| formula | system | functional | remark | result |
|---|---|---|---|---|
| 4H-SiC slab with SiO2-covered polar surfaces | C atom (bonded to 4 Si at 1.88 Å; 6.4 Å into the 4H-SiC from the interface at the Si face (0001) of 4H-SiC) in a stack | PBEsol ΔSCF on HSE06 geometries | atoms' shifts narrowly missed their lab check; one small model of the interface | C 1s chemical shift from the average binding energy in the bulk-like region of the 4H-SiC -0.03 eV; C 1s ΔBE (initial state only, vs. 4H-SiC interior average) -0.03 eV; core-hole screening contribution to the C 1s shift with respect to the average line in the interior of the 4H-SiC 0.00 eV |
| Pd on Pt's site beside a vacancy of Se in free-standing monolayer 1T-PtSe2 | - | r2SCAN+rVV10 | such values missed their lab check | (0/+1) level relative to the valence band maximum 0.05 eV; (0/+1) level's depth below the conduction band minimum 1.52 eV; Fermi-level position of the +1/0 charge-state transition, with the vacuum level as zero -5.90 eV; (−1/0) level relative to the valence band maximum 1.36 eV; (−1/0) level's depth below the conduction band minimum 0.21 eV; Fermi-level position of the 0/-1 charge-state transition, with the vacuum level as zero -4.59 eV |
| the gas-phase abstraction Rh(acac)3 + H → Rh(CH3C(O)CHC(CH2)O)(acac)2 + H2 | acac: acetylacetonate | PW6B95-D3(BJ)//ωB97X-D3(BJ) | the same calculation in ωB97M-V missed its lab check on activation energies | enthalpy of the doublet transition state relative to the separated reactants at 298 K 18.6 kJ/mol |
| an isolated pair of neutral Sr and Tc atoms | lowest electronic state found, head-on collision, by centre-of-mass energy | scalar-relativistic Hartree-Fock | not checked against measurements | minimum internuclear distance at a collision energy of 3000 eV 0.468 Å |
| OH⁻-mediated V–O bond scission in the V2O5 model cluster VO(OH)2-OVO(OH)2 in water | 3 further explicit waters, etchant at 1 mol/L, hydrolysis | B3LYP-D4/C-PCM | this method missed its lab check; the metal has fewer neighbors than in many solids, so may react far more easily than its film; the metal may hold too few waters; ωB97M-V's barriers on metals are below measured ones; forms with a further bridge, which can be much lower, were left out | free energy rise between the two structures that determine the ωB97M-V barrier (25 °C) 48.5 kJ/mol |
| OH-terminated α-cristobalite SiO2(101) with 4.9 single Si-OH groups per nm² | band of the Si-O stretch of OH bonded to Si (mixed with the bend of OH bonded to Si; motion of the slab's own bonds; 3 modes per cell) at the reacting site before the step Hf-O-H* + ZrCl4 → Hf-O-ZrCl3* + HCl (earlier: HfCl4 binds at O-H and loses Cl as HCl, then H2O replaces the grafted group's Cl with OH, releasing HCl (three times)), 1.6 nm² cell | PBEsol | such values missed their lab check in r2SCAN+rVV10 | intensity-weighted harmonic frequency ΣI_iω_i/ΣI_i 930 cm⁻¹ |
| TiO2:Al,Ta (rutile, 1 Al_Ti + 1 Ta_Ti in 8 f.u.) | lowest arrangement found, (110) film clamped to the lattice of IrO2, space group Cm, the ideal rutile cell's axes a ≤ b, single domain at 0 K and fixed strain | r2SCAN+rVV10 with PBEsol's Born charges and ε∞ | this method missed its lab check; for one orientation of the dopants; the cell is polar, so this may be a frozen ferroelectric's response; undoped rutile TiO2 comes out much too soft | average static dielectric constant 181; out-of-plane static dielectric constant 93.6; a-axis static dielectric constant 165; static dielectric tensor component ε_bb 165; zero-frequency relative permittivity for E ∥ c 211 |
| Al atom inserted into amorphous MgSiO3 | charge +1, Fermi level at mid-gap, mean over cells' lowest sites | DD-PBE0 on r2SCAN geometries | not checked against measurements; a learned potential made the glass | E_sol vs. isolated Al atom -4.79 eV |